DFT-r2SCAN gives Mo3SiP2 [P-6m2] a mean atomic volume of 14.6 Å^3/atom. r2SCAN+rVV10 gives ZrSeS2 [Pm] a vertical energy spacing from the valence band edge to the next band below of 0.33 eV, a minimum energy separation to the next conduction band for states near the CBM of 0.60 eV, a minimum energy spacing between the highest and second-highest valence bands near the band edge of 0.21 eV and an average in-plane me* of 0.21 mₑ. r2SCAN+D4 predicts that AuICl2 [P3_121] has a computed minimum direct band gap of 1.13 eV. DFT-HSE06 gives rhombohedral BaBiO3 [R-3] a computed band-gap energy of 0.76 eV. Boltzmann equation in PET-MAD, on a structure that the potential relaxed and DFT didn't predicts that half-Heusler TiPtSn [F-43m] (temperature: 300) has a coherence fraction κC/κL at 300 K (MLIP, BTE) of 0.0 %, a relative weight of the four-phonon channel in the scattering of phonons that carry heat, from MLIP-based Boltzmann transport at 300 K of 7 % and a phonon mean free path at 50% cumulative lattice thermal conductivity at 300 K (BTE, machine-learning potential) of 117.6 nm. DFT-PBEsol gives spinel CuTi2S4 [Fd-3m] a net spin moment of 0.00 Bohr magnetons per atom. DFT-r2SCAN gives HfTiO4 [Pnc2] a mean atomic volume of 11.3 Å^3/atom. DFT-HSE06 predicts that RbAsF4 [C2/c] has a computed minimum direct band gap of 4.55 eV. HSE06, of the electrons alone, at long wavelengths gives BiHg2BeF7 [P1] a double refraction of 0.269 and a refractive index n of 1.711. r2SCAN+rVV10 predicts that K3F2 [P-3m1] has a spectral width of the hyperbolic region of 1.78 eV, a chroma in the L*a*b* color space of 30, a L* colour parameter of 69, an a* of 24, a b* component in CIE L*a*b* color space of 19 and a minimum plasma frequency over polarization directions of 0.06 eV. r2SCAN+rVV10 gives PbHB2O4F [P1] a net spin moment of 0.00 Bohr magnetons per atom. r2SCAN+rVV10 predicts that NbTe2 [R-3m] (remark: the magnetic order is undecided) has a net spin moment of 0.00 Bohr magnetons per atom.